the gas-phase ligand-exchange reaction ScCl₃ + SiH₃N(CH₃)₂ → Sc(N(CH₃)₂)Cl₂ + SiH₃Cl was studied in collision-limit rate theory on ωB97M-V//ωB97X-D3(BJ) (remark: not checked against measurements; no saddle was found, and the real rate may be far lower; the pair may be trapped as a complex), where its log10 of an upper bound on the rate constant in cm³ molecule⁻¹ s⁻¹ (100 °C, high-pressure limit) equals -15.4, its log10 of an upper bound on the rate constant in cm³ molecule⁻¹ s⁻¹ (200 °C, high-pressure limit) equals -14.2, its log10 of an upper bound on the rate constant in cm³ molecule⁻¹ s⁻¹ (300 °C, high-pressure limit) equals -13.4 and its log10 of an upper bound on the rate constant in cm³ molecule⁻¹ s⁻¹ (400 °C, high-pressure limit) equals -12.9. the gas-phase ligand-exchange reaction ScBr₃ + SiH₃N(CH₃)₂ → Sc(N(CH₃)₂)Br₂ + SiH₃Br was studied in collision-limit rate theory on PBE0-D3(BJ)//ωB97X-D3(BJ) (remark: not checked against measurements; no saddle was found, and the real rate may be far lower; the pair may be trapped as a complex), where its log10 of an upper bound on the rate constant in cm³ molecule⁻¹ s⁻¹ (100 °C, high-pressure limit) equals -15.0, its log10 of an upper bound on the rate constant in cm³ molecule⁻¹ s⁻¹ (200 °C, high-pressure limit) equals -13.8, its log10 of an upper bound on the rate constant in cm³ molecule⁻¹ s⁻¹ (300 °C, high-pressure limit) equals -13.1 and its log10 of an upper bound on the rate constant in cm³ molecule⁻¹ s⁻¹ (400 °C, high-pressure limit) equals -12.6. the homogeneous gas reaction TaF₅ + SiF₂ → Ta(SiF₃)F₄ (bond insertion) was studied in collision theory for hard spheres 5 Å across (remark: not checked against measurements; no saddle was found, and the real rate may be far lower; may be far slower at low pressure), where its log10 of an upper bound on the rate constant in cm³ molecule⁻¹ s⁻¹ (100 °C, high-pressure limit) equals -9.5, its log10 of an upper bound on the rate constant in cm³ molecule⁻¹ s⁻¹ (200 °C, high-pressure limit) equals -9.5, its log10 of an upper bound on the rate constant in cm³ molecule⁻¹ s⁻¹ (300 °C, high-pressure limit) equals -9.4 and its log10 of an upper bound on the rate constant in cm³ molecule⁻¹ s⁻¹ (400 °C, high-pressure limit) equals -9.4. ScBr₃ + CH₃OH → Sc(CH₃O)Br₂ + HBr (gas-phase protonolysis) was studied in collision-limit rate theory on PW6B95-D3(BJ)//ωB97X-D3(BJ) (remark: the same calculation in ωB97M-V missed its lab check on rates; no saddle was found, and the real rate may be far lower; the pair may be trapped as a complex), where its log10 of an upper bound on the rate constant in cm³ molecule⁻¹ s⁻¹ (100 °C, high-pressure limit) equals -10.8, its log10 of an upper bound on the rate constant in cm³ molecule⁻¹ s⁻¹ (200 °C, high-pressure limit) equals -10.5, its log10 of an upper bound on the rate constant in cm³ molecule⁻¹ s⁻¹ (300 °C, high-pressure limit) equals -10.3 and its log10 of an upper bound on the rate constant in cm³ molecule⁻¹ s⁻¹ (400 °C, high-pressure limit) equals -10.1. Within collision-limit rate theory on PW6B95-D3(BJ)//ωB97X-D3(BJ), CuI + HCOOH → Cu(HCOO) + HI (gas-phase protonolysis) (remark: the same calculation in ωB97M-V missed its lab check on rates; no saddle was found, and the real rate may be far lower) is found to have a log10 of an upper bound on the rate constant in cm³ molecule⁻¹ s⁻¹ (100 °C, high-pressure limit) of -22.3, a log10 of an upper bound on the rate constant in cm³ molecule⁻¹ s⁻¹ (200 °C, high-pressure limit) of -19.6, a log10 of an upper bound on the rate constant in cm³ molecule⁻¹ s⁻¹ (300 °C, high-pressure limit) of -17.9 and a log10 of an upper bound on the rate constant in cm³ molecule⁻¹ s⁻¹ (400 °C, high-pressure limit) of -16.6. Within collision-limit rate theory on r2SCAN-D4//ωB97X-D3(BJ), the gas-phase ligand-exchange reaction In(CH₃)₃ + Al(C₂H₅)₃ → In(C₂H₅)(CH₃)₂ + Al(C₂H₅)₂(CH₃) (remark: not checked against measurements; no saddle was found, and the real rate may be far lower) is found to have a log10 of an upper bound on the rate constant in cm³ molecule⁻¹ s⁻¹ (100 °C, high-pressure limit) of -9.6, a log10 of an upper bound on the rate constant in cm³ molecule⁻¹ s⁻¹ (200 °C, high-pressure limit) of -9.6, a log10 of an upper bound on the rate constant in cm³ molecule⁻¹ s⁻¹ (300 °C, high-pressure limit) of -9.5 and a log10 of an upper bound on the rate constant in cm³ molecule⁻¹ s⁻¹ (400 °C, high-pressure limit) of -9.5. Within collision-limit rate theory on ωB97M-V//ωB97X-D3(BJ), the gas-phase ligand exchange CuCl + SiH3N(CH3)2 → Cu(N(CH3)2) + SiH3Cl (remark: not checked against measurements; no saddle was found, and the real rate may be far lower; the pair may be trapped as a complex) is found to have a log10 of an upper bound on the rate constant in cm³ molecule⁻¹ s⁻¹ (100 °C, high-pressure limit) of -25.0, a log10 of an upper bound on the rate constant in cm³ molecule⁻¹ s⁻¹ (200 °C, high-pressure limit) of -21.6, a log10 of an upper bound on the rate constant in cm³ molecule⁻¹ s⁻¹ (300 °C, high-pressure limit) of -19.4 and a log10 of an upper bound on the rate constant in cm³ molecule⁻¹ s⁻¹ (400 °C, high-pressure limit) of -17.8. Within collision theory for hard spheres 5 Å across, the gas-phase oxidative addition of SiH₂Cl₂ to Ru(CO)₄ to form RuH(SiHCl₂)(CO)₄ (remark: not checked against measurements; no saddle was found, and the real rate may be far lower; may be far slower at low pressure) is found to have a log10 of an upper bound on the rate constant in cm³ molecule⁻¹ s⁻¹ (100 °C, high-pressure limit) of -9.6, a log10 of an upper bound on the rate constant in cm³ molecule⁻¹ s⁻¹ (200 °C, high-pressure limit) of -9.5, a log10 of an upper bound on the rate constant in cm³ molecule⁻¹ s⁻¹ (300 °C, high-pressure limit) of -9.5 and a log10 of an upper bound on the rate constant in cm³ molecule⁻¹ s⁻¹ (400 °C, high-pressure limit) of -9.4. the gas-phase ligand exchange ZrF4 + Zn(C2H5)2 → Zr(C2H5)F3 + Zn(C2H5)F was studied in collision-limit rate theory on PBE0-D3(BJ)//ωB97X-D3(BJ) (remark: not checked against measurements; no saddle was found, and the real rate may be far lower), where its log10 of an upper bound on the rate constant in cm³ molecule⁻¹ s⁻¹ (100 °C, high-pressure limit) equals -22.4, its log10 of an upper bound on the rate constant in cm³ molecule⁻¹ s⁻¹ (200 °C, high-pressure limit) equals -19.4, its log10 of an upper bound on the rate constant in cm³ molecule⁻¹ s⁻¹ (300 °C, high-pressure limit) equals -17.5 and its log10 of an upper bound on the rate constant in cm³ molecule⁻¹ s⁻¹ (400 °C, high-pressure limit) equals -16.1. Within collision-limit rate theory on r2SCAN-D4//ωB97X-D3(BJ), the gas-phase ligand-exchange reaction NbI₅ + AlCl₃ → NbClI₄ + AlCl₂I (remark: not checked against measurements; no saddle was found, and the real rate may be far lower) is found to have a log10 of an upper bound on the rate constant in cm³ molecule⁻¹ s⁻¹ (100 °C, high-pressure limit) of -9.7, a log10 of an upper bound on the rate constant in cm³ molecule⁻¹ s⁻¹ (200 °C, high-pressure limit) of -9.7, a log10 of an upper bound on the rate constant in cm³ molecule⁻¹ s⁻¹ (300 °C, high-pressure limit) of -9.6 and a log10 of an upper bound on the rate constant in cm³ molecule⁻¹ s⁻¹ (400 °C, high-pressure limit) of -9.6. the gas-phase ligand-exchange reaction ZrF₄ + AlH(CH₃)₂ → ZrHF₃ + Al(CH₃)₂F was studied in collision-limit rate theory on r2SCAN-D4//ωB97X-D3(BJ) (remark: not checked against measurements; no saddle was found, and the real rate may be far lower; the pair may be trapped as a complex), where its log10 of an upper bound on the rate constant in cm³ molecule⁻¹ s⁻¹ (100 °C, high-pressure limit) equals -12.8, its log10 of an upper bound on the rate constant in cm³ molecule⁻¹ s⁻¹ (200 °C, high-pressure limit) equals -11.9, its log10 of an upper bound on the rate constant in cm³ molecule⁻¹ s⁻¹ (300 °C, high-pressure limit) equals -11.3 and its log10 of an upper bound on the rate constant in cm³ molecule⁻¹ s⁻¹ (400 °C, high-pressure limit) equals -10.9. Within collision theory for hard spheres 5 Å across, the homogeneous gas reaction MoO₂Cl₂ + SiH₂ → MoO₂(SiH₂Cl)Cl (bond insertion) (remark: not checked against measurements; no saddle was found, and the real rate may be far lower; one step's saddle wasn't found in DFT; may be far slower at low pressure) is found to have a log10 of an upper bound on the rate constant in cm³ molecule⁻¹ s⁻¹ (100 °C, high-pressure limit) of -9.4, a log10 of an upper bound on the rate constant in cm³ molecule⁻¹ s⁻¹ (200 °C, high-pressure limit) of -9.3, a log10 of an upper bound on the rate constant in cm³ molecule⁻¹ s⁻¹ (300 °C, high-pressure limit) of -9.3 and a log10 of an upper bound on the rate constant in cm³ molecule⁻¹ s⁻¹ (400 °C, high-pressure limit) of -9.2. Within collision-limit rate theory on CCSD(T)//ωB97X-D3(BJ), the gas-phase ligand-exchange reaction ZrF₄ + Al(CH₃)₂Cl → ZrClF₃ + Al(CH₃)₂F (remark: not checked against measurements; no saddle was found, and the real rate may be far lower; the pair may be trapped as a complex) is found to have a log10 of an upper bound on the rate constant in cm³ molecule⁻¹ s⁻¹ (100 °C, high-pressure limit) of -9.6, a log10 of an upper bound on the rate constant in cm³ molecule⁻¹ s⁻¹ (200 °C, high-pressure limit) of -9.5, a log10 of an upper bound on the rate constant in cm³ molecule⁻¹ s⁻¹ (300 °C, high-pressure limit) of -9.5 and a log10 of an upper bound on the rate constant in cm³ molecule⁻¹ s⁻¹ (400 °C, high-pressure limit) of -9.5. Within collision-limit rate theory on PW6B95-D3(BJ)//ωB97X-D3(BJ), the gas-phase ligand-exchange reaction Co(CH₂CHCH₂)(CO)₃ + Al(CH₃)₂Cl → CoCl(CO)₃ + Al(CH₂CHCH₂)(CH₃)₂ (remark: not checked against measurements; no saddle was found, and the real rate may be far lower; needs a change of spin, so may be far slower) is found to have a log10 of an upper bound on the rate constant in cm³ molecule⁻¹ s⁻¹ (100 °C, triplet path, high-pressure limit) of -18.4, a log10 of an upper bound on the rate constant in cm³ molecule⁻¹ s⁻¹ (200 °C, triplet path, high-pressure limit) of -16.0, a log10 of an upper bound on the rate constant in cm³ molecule⁻¹ s⁻¹ (300 °C, triplet path, high-pressure limit) of -14.4 and a log10 of an upper bound on the rate constant in cm³ molecule⁻¹ s⁻¹ (400 °C, triplet path, high-pressure limit) of -13.3. the gas-phase ligand exchange InCp + AlCl3 → InCl + AlCpCl2 was studied in collision-limit rate theory on PW6B95-D3(BJ)//ωB97X-D3(BJ) (remark: not checked against measurements; no saddle was found, and the real rate may be far lower; one step's saddle wasn't found in DFT), where its log10 of an upper bound on the rate constant in cm³ molecule⁻¹ s⁻¹ (100 °C, high-pressure limit) equals -11.4, its log10 of an upper bound on the rate constant in cm³ molecule⁻¹ s⁻¹ (200 °C, high-pressure limit) equals -10.8, its log10 of an upper bound on the rate constant in cm³ molecule⁻¹ s⁻¹ (300 °C, high-pressure limit) equals -10.5 and its log10 of an upper bound on the rate constant in cm³ molecule⁻¹ s⁻¹ (400 °C, high-pressure limit) equals -10.3. the gas-phase ligand exchange Ti(CH3)Cl3 + BH3 → TiH(CH3)Cl2 + BH2Cl was studied in collision-limit rate theory on r2SCAN-D4//ωB97X-D3(BJ) (remark: not checked against measurements; no saddle was found, and the real rate may be far lower; the pair may be trapped as a complex), where its log10 of an upper bound on the rate constant in cm³ molecule⁻¹ s⁻¹ (100 °C, high-pressure limit) equals -21.7, its log10 of an upper bound on the rate constant in cm³ molecule⁻¹ s⁻¹ (200 °C, high-pressure limit) equals -18.7, its log10 of an upper bound on the rate constant in cm³ molecule⁻¹ s⁻¹ (300 °C, high-pressure limit) equals -16.8 and its log10 of an upper bound on the rate constant in cm³ molecule⁻¹ s⁻¹ (400 °C, high-pressure limit) equals -15.4.